{"formula": "diamond cubic silicon", "case": "Bi(Si)–Si(i) center, charge 0, spin 1/2, about Cs symmetry, nucleus: Si with 4 Si at 2.32 to 2.37 Å, 5.11 Å from the atom with the most spin, mean of 2 alike", "xc": "r2SCAN on HSE06 geometries", "remark": "the isotropic part lacks core polarization", "isotropic hyperfine interaction with the ²⁹Si nucleus [MHz]": -45.3, "axial component b of the ²⁹Si hyperfine tensor (A∥ = a + 2b) [MHz]": -3.04}
{"formula": "4H-SiC", "sg": "P63mc", "case": "Au on Si's site, 4H polytype, charge -2, spin 1/2, on the hexagonal site of Si, about Cs symmetry, nucleus: Si with 4 C at 1.80 to 1.91 Å, 3.07 Å from the atom with the most spin, mean of 2 alike", "xc": "DD-PBE0 on HSE06 geometries", "remark": "the isotropic part lacks core polarization", "isotropic hyperfine interaction with the ²⁹Si nucleus [MHz]": -13.0, "axial component b of the ²⁹Si hyperfine tensor (A∥ = a + 2b) [MHz]": -0.61}
{"formula": "beta-silicon nitride", "case": "Ir(i), charge -2, spin 1/2, about C3h symmetry, nucleus: Si with 4 N at 1.71 to 1.74 Å, 3.98 Å from the atom with the most spin, mean of 6 alike", "xc": "r2SCAN on HSE06 geometries", "remark": "this charge is never the stable one; the isotropic part lacks core polarization", "isotropic hyperfine interaction with the ²⁹Si nucleus [MHz]": 1.08, "axial component b of the ²⁹Si hyperfine tensor (A∥ = a + 2b) [MHz]": -0.34}
{"formula": "HfSiO4", "sg": "I41/amd", "case": "P on Si's site next to P on Si's site, charge -1, spin 1/2, about C1 symmetry, nucleus: Si with 4 O at 1.61 to 1.63 Å, 5.48 Å from the atom with the most spin", "xc": "PBEsol on HSE06 geometries", "remark": "this charge is never the stable one; the isotropic part lacks core polarization", "isotropic hyperfine interaction with the ²⁹Si nucleus [MHz]": -2.87, "axial component b of the ²⁹Si hyperfine tensor (A∥ = a + 2b) [MHz]": -0.26}
{"formula": "alpha-quartz silica", "sg": "No. 154", "case": "Ir(Si), charge -1, spin 1, about C2 symmetry, nucleus: Si with 4 O at 1.60 to 1.62 Å, 3.03 Å from the atom with the most spin, mean of 2 alike", "xc": "r2SCAN on HSE06 geometries", "remark": "the isotropic part lacks core polarization", "isotropic hyperfine interaction with the ²⁹Si nucleus [MHz]": 3.71, "axial component b of the ²⁹Si hyperfine tensor (A∥ = a + 2b) [MHz]": -0.51}